{"formula": "gaseous InCl(NEtMe)", "case": "name: chloro(ethylmethylamido)indium", "xc": "binary-encounter-Bethe (BEB) theory on G0W0 levels//ωB97X-D3(BJ)", "remark": "not checked against measurements", "ionization rate constant K_iz for Maxwellian electrons at T_e = 2 eV [m³/s]": 7.8e-16, "ionization rate constant K_iz for Maxwellian electrons at T_e = 3 eV [m³/s]": 5.4e-15, "ionization rate constant K_iz for Maxwellian electrons at T_e = 5 eV [m³/s]": 3.1e-14, "ionization rate constant K_iz for Maxwellian electrons at T_e = 10 eV [m³/s]": 1.5e-13}
{"formula": "amorphous In-Ga mixed oxide with a molar In-to-Ga ratio of 1:1", "case": "O atom (bonded to 4 In; 3.83 Å from the defect) at an O vacancy (charge 0; the missing O was bonded to 3 In and 1 Ga; nearest metals In at 1.7 Å, Ga at 1.8 Å, In at 2.2 Å, In at 2.6 Å and Ga at 3.0 Å)", "xc": "HSE06 on r²SCAN geometries", "remark": "such values missed their lab check; a learned potential made the glass", "¹⁷O C_Q [MHz]": 2.63}
{"formula": "nickel germanide (NiGe)", "sg": "Pnma", "case": "MnP structure with b < a < c, sheared on the (101) plane in the [010] direction, remaining stresses relaxed to zero", "xc": "PBEsol", "remark": "not checked against measurements; the functionals may not fail in the same way", "engineering shear strain γ at the ideal shear strength [%]": 10.5}
{"formula": "aluminum nitride (AlN)", "case": "vacancy on the Al sublattice complexed with Y incorporated on the Al sublattice, charge 0, spin 3/2, about Cs symmetry, nucleus: N with 3 Al at 1.87 to 1.90 Å and 1 Y at 2.61 Å, 3.46 Å from the atom with the most spin", "xc": "r²SCAN on HSE06 geometries", "e²Qq/h (¹⁴N) [MHz]": 1.08, "Voronoi spin population of the atom [electrons]": 0.245}
{"formula": "1T-HfS2", "sg": "P-3m1", "case": "Pb on Hf's site, with the pure elements as reservoirs", "xc": "r²SCAN+rVV10 with HSE06 band edges", "remark": "not checked against measurements", "formation energy with the Fermi level at midgap [eV]": 5.62, "equilibrium charge state for a mid-gap Fermi level [e]": -2}
{"formula": "4H-silicon carbide", "case": "vacancy on the C sublattice complexed with Ge incorporated on the Si sublattice, lowest-energy configuration for each charge state", "xc": "HSE06", "remark": "it may have changed its form; not checked against measurements", "change in defect formation energy at -2% biaxial strain in the (001) plane for charge state +1, with the Fermi level at the VBM [meV]": -99}
{"formula": "tetragonal P42/nmc HfO2 co-doped with Y on 6.25% of cation sites and H on 3.12% of anion sites", "case": "fully relaxed Hf30Y2O62H2 supercell, one special quasi-random structure", "xc": "HSE06 on r²SCAN+rVV10 geometries", "remark": "the same calculation in r2SCAN+rVV10 missed its lab check", "energy relative to the polar o-phase (Pca2_1) [meV per formula unit]": 61.2}
{"formula": "am-HfO2 with a surface OH concentration of 6.7 per nm²", "case": "F atom (bonded to Si, and to Hf of the surface) of intact adsorbed SiMe3F, adsorption density 0.84 nm⁻²", "xc": "HSE06 ΔSCF on r²SCAN+rVV10 geometries", "remark": "not checked against measurements; one small patch, and a learned potential made the glass", "core-level F 1s binding-energy shift (relative to F bonded to Si in gaseous SiMe3F) [eV]": -0.26}
{"formula": "single Fe atom adsorbed at an A-type, square-microfaceted step of Pd(111)", "xc": "transition-state theory on r²SCAN+rVV10 with PBEsol's prefactor", "remark": "this method missed its lab check on barriers; the adatom is metastable, as it's lower once it enters or rearranges the surface; the slab's magnetism may be an artefact; the prefactor is assumed, and may be tenfold off; only a scale, as the barrier is under 3 kT", "step-edge exchange rate per path for adatom descent at 100 °C [s⁻¹]": 2.6e+11, "step-edge exchange rate per path for adatom descent at 250 °C [s⁻¹]": 5.4e+11, "step-edge exchange rate per path for adatom descent at 400 °C [s⁻¹]": 8e+11}
{"formula": "OC(O)CCO* on Ir(100)", "xc": "rev-vdW-DF2", "d(C_ads–Ir_surf), shortest [angstrom]": 2.12, "d(O_ads–Ir_surf), shortest [angstrom]": 2.14, "longest O-C bond length in the adsorbate [angstrom]": 1.38, "max. C-C bond length (adsorbate) [angstrom]": 1.51}
{"formula": "Ru(0001) with no preadsorbed species", "case": "band of the antisymmetric deformation of CH3 bonded to Si (mixed with the umbrella of CH3 bonded to N; the higher in wavenumber of 2 such; 3 modes per cell) at the reacting site after the step SiMe3* → SiMe2* + Me* (earlier: SiMe3(NMe2) dissociates at its bond to NMe2), 1.0 nm² per periodic cell", "xc": "r²SCAN+rVV10", "remark": "such values missed their lab check in r2SCAN+rVV10; the product may have lower forms", "position of the band's lowest-lying mode in the harmonic approximation [1/cm]": 1416, "ν̃_harm of the band's highest-wavenumber component [1/cm]": 1443}
{"formula": "amorphous In-Ga-Zn oxide (In:Ga:Zn = 1:2:1)", "case": "O atom (neighbours Ga at 1.81 Å (which has 4 O), Zn at 2.08 Å (5 O), In at 2.14 Å (5 O); 2.91 Å from the defect) at interstitial H (charge -1; as H on metal; nearest metals Ga at 1.6 Å, Zn at 2.6 Å, Ga at 2.8 Å, Zn at 2.9 Å and In at 3.0 Å)", "xc": "HSE06 ΔSCF on r²SCAN geometries", "remark": "not checked against measurements; a learned potential made the glass; usually not the lowest form at this charge; includes a lasting rearrangement of the glass; without the cell's charged background, about 0.2 eV higher per unit of positive charge", "core-electron binding energy shift ΔCEBE of O 1s from the O mean in the defect-free film [eV]": -0.23}